DFT results

clean Si(001)-(2×1) under −1.5% biaxial strain, neutral Ge atom on Si's site, 2.29 nm² surface cell | r2SCAN+rVV10 | average bond length between a Ge atom in the sixth atomic layer and its host neighbors 2.37 Å | mean length of the Ge atom's bonds to the host (in the ninth atomic layer) 2.37 Å